First-principles data

Formula; Symmetry; Case; Theory; Remark; Result
4H-CSi; -; B-P pair (B(C)–P(C)), lowest formation energy configuration for each q; HSE06 hybrid DFT; not checked against measurements; "lowest of the three principal elastic dipole components, charge +1, Fermi level pinned to the VBM (positive = lattice dilation) 15.9 eV; intermediate principal value of the elastic dipole tensor (positive = expansive) for charge state +1, Fermi level at the VBM 24.3 eV; most positive principal value of the elastic dipole tensor for charge state +1, Fermi level pinned at the VBM (positive for an expansive defect) 28.4 eV"
InGaZnO4; P2/m; Si on Ga's site next to a vacancy of O, with its cations ordered, in its lowest form at each charge; HSE06 hybrid DFT; "the pair may not be bound; not checked against measurements"; "lowest of the three principal elastic dipole components, charge +3, Fermi level pinned to the VBM (positive = lattice dilation) -4.6 eV; intermediate principal value of the elastic dipole tensor (positive = expansive) for charge state +3, Fermi level at the VBM 5.0 eV; most positive principal value of the elastic dipole tensor for charge state +3, Fermi level pinned at the VBM (positive for an expansive defect) 18.2 eV"
L12 Al3Sc; Pm-3m; Zr on Al's site; RPBE; not checked against measurements; "algebraically smallest eigenvalue of P_ij, the elastic dipole tensor (positive if the crystal expands) 6.2 eV; intermediate principal elastic dipole component (sign convention: positive = expansive) 6.2 eV; elastic dipole tensor, max. principal value (> 0 for expansion) 9.3 eV"
monoclinic ZrO2; P21/c; Ta on Zr's site next to a vacancy of Zr, in the lowest form on its migration path; DFT (PBEsol); "a rival form or path lies close; not checked against measurements"; "lowest of the three principal elastic dipole components, charge -3, Fermi level pinned to the VBM (positive = lattice dilation) -1.1 eV; intermediate principal value of the elastic dipole tensor (positive = expansive) for charge state -3, Fermi level at the VBM 0.2 eV; most positive principal value of the elastic dipole tensor for charge state -3, Fermi level pinned at the VBM (positive for an expansive defect) 13.4 eV"
alpha-Al2O3; R-3c; Ge on Al's site next to interstitial H, in its lowest form at each charge; DD-r2SCAN; not checked against measurements; "lowest principal value of the force dipole tensor at defect charge q = 0 (positive when it dilates the crystal) 0.3 eV; intermediate eigenvalue of the elastic dipole tensor in charge state 0 (positive for lattice expansion) 16.0 eV; elastic dipole tensor, max. principal value (q = 0, > 0 for expansion) 16.0 eV"
diamond cubic Si; -; Be substitutional, lowest formation energy configuration for each q; HSE06 hybrid DFT; -; "lowest of the three principal elastic dipole components, charge -1, Fermi level pinned to the VBM (positive = lattice dilation) -8.6 eV; intermediate principal value of the elastic dipole tensor (positive = expansive) for charge state -1, Fermi level at the VBM -1.7 eV; most positive principal value of the elastic dipole tensor for charge state -1, Fermi level pinned at the VBM (positive for an expansive defect) -1.7 eV"
wurtzite AlN; P63mc; interstitial S, in the lowest form on its migration path; DFT (PBEsol); "depends on the cell's size; a rival form or path lies close; not checked against measurements"; "lowest of the three principal elastic dipole components, charge -2, Fermi level pinned to the VBM (positive = lattice dilation) 9.2 eV; intermediate principal value of the elastic dipole tensor (positive = expansive) for charge state -2, Fermi level at the VBM 35.6 eV; most positive principal value of the elastic dipole tensor for charge state -2, Fermi level pinned at the VBM (positive for an expansive defect) 36.4 eV"
bixbyite O₃Y₂; -; Ge incorporated on the Y sublattice, lowest formation energy configuration for each q; r2SCAN meta-GGA; not checked against measurements; "lowest of the three principal elastic dipole components, charge +1, Fermi level pinned to the VBM (positive = lattice dilation) -11.2 eV; intermediate principal value of the elastic dipole tensor (positive = expansive) for charge state +1, Fermi level at the VBM -11.2 eV; most positive principal value of the elastic dipole tensor for charge state +1, Fermi level pinned at the VBM (positive for an expansive defect) -6.1 eV"
α-quartz O₂Si; -; As-H pair (As(Si)–Hᵢ), lowest formation energy configuration for each q; r2SCAN meta-GGA; "the pair may not be bound; not checked against measurements"; "lowest of the three principal elastic dipole components, charge -2, Fermi level pinned to the VBM (positive = lattice dilation) -5.8 eV; intermediate principal value of the elastic dipole tensor (positive = expansive) for charge state -2, Fermi level at the VBM 9.6 eV; most positive principal value of the elastic dipole tensor for charge state -2, Fermi level pinned at the VBM (positive for an expansive defect) 17.3 eV"
anatase TiO2; I41/amd; interstitial In, in the lowest form on its migration path; r2SCAN meta-GGA; not checked against measurements; "lowest of the three principal elastic dipole components, charge +3, Fermi level pinned to the VBM (positive = lattice dilation) 25.8 eV; intermediate principal value of the elastic dipole tensor (positive = expansive) for charge state +3, Fermi level at the VBM 35.6 eV; most positive principal value of the elastic dipole tensor for charge state +3, Fermi level pinned at the VBM (positive for an expansive defect) 36.5 eV"
monoclinic ordered Hf₀.₅Zr₀.₅O₂; Pc; Si in an interstitial position, chemically ordered alloy, most stable configuration on the diffusion path; HSE06 hybrid DFT; "a rival form or path lies close; not checked against measurements"; "lowest of the three principal elastic dipole components, charge +4, Fermi level pinned to the VBM (positive = lattice dilation) 10.0 eV; intermediate principal value of the elastic dipole tensor (positive = expansive) for charge state +4, Fermi level at the VBM 19.4 eV; most positive principal value of the elastic dipole tensor for charge state +4, Fermi level pinned at the VBM (positive for an expansive defect) 44.5 eV"
β-N₄Si₃; P6₃/m; O-vacancy pair (O(N)–V(N)), lowest formation energy configuration for each q; HSE06 hybrid DFT; not checked against measurements; "lowest principal value of the force dipole tensor at defect charge q = 0 (positive when it dilates the crystal) -11.7 eV; intermediate eigenvalue of the elastic dipole tensor in charge state 0 (positive for lattice expansion) -7.9 eV; elastic dipole tensor, max. principal value (q = 0, > 0 for expansion) 16.1 eV"
monoclinic HfO2; P21/c; Y on Hf's site, in its lowest form at each charge; r2SCAN meta-GGA; not checked against measurements; "lowest of the three principal elastic dipole components, charge -1, Fermi level pinned to the VBM (positive = lattice dilation) 6.9 eV; intermediate principal value of the elastic dipole tensor (positive = expansive) for charge state -1, Fermi level at the VBM 9.2 eV; most positive principal value of the elastic dipole tensor for charge state -1, Fermi level pinned at the VBM (positive for an expansive defect) 13.4 eV"
CuAu-type In₀.₅Ga₀.₅As; -; vacancy on the In sublattice, alloy with ordered site occupancies, energetically preferred defect structure taken separately for each charge; HSE06 hybrid DFT; not checked against measurements; "lowest of the three principal elastic dipole components, charge -1, Fermi level pinned to the VBM (positive = lattice dilation) -14.2 eV; intermediate principal value of the elastic dipole tensor (positive = expansive) for charge state -1, Fermi level at the VBM -14.2 eV; most positive principal value of the elastic dipole tensor for charge state -1, Fermi level pinned at the VBM (positive for an expansive defect) -3.0 eV"
β-Ga₂O₃; -; H-O pair (Hᵢ–Oᵢ), lowest formation energy configuration for each q; HSE06 hybrid DFT; not checked against measurements; "lowest of the three principal elastic dipole components, charge -1, Fermi level pinned to the VBM (positive = lattice dilation) 14.0 eV; intermediate principal value of the elastic dipole tensor (positive = expansive) for charge state -1, Fermi level at the VBM 19.2 eV; most positive principal value of the elastic dipole tensor for charge state -1, Fermi level pinned at the VBM (positive for an expansive defect) 20.8 eV"
zinc-blende TeZn; -; H in an interstitial position, lowest formation energy configuration for each q; HSE06 hybrid DFT; not checked against measurements; "lowest of the three principal elastic dipole components, charge +1, Fermi level pinned to the VBM (positive = lattice dilation) 5.0 eV; intermediate principal value of the elastic dipole tensor (positive = expansive) for charge state +1, Fermi level at the VBM 5.0 eV; most positive principal value of the elastic dipole tensor for charge state +1, Fermi level pinned at the VBM (positive for an expansive defect) 7.1 eV"